Computed values

VSi(BO3)2 (R-3)
functional: r²SCAN+U
elastic shear modulus: 123 GPa
Young's modulus (Y): 304 GPa

TlBiPo2 (R-3m)
functional: r²SCAN+rVV10
elastic shear modulus: 19 GPa
Young's modulus (Y): 48 GPa